Calculations on Y4Al3Zn3 (space group Amm2) with r2SCAN+SOC (remark: doubtful: it includes the strain energy of another functional's geometry) yield a mixing enthalpy with respect to Cmcm Y2Al3 and Cmcm Y2Zn3 of -15.38 meV/atom.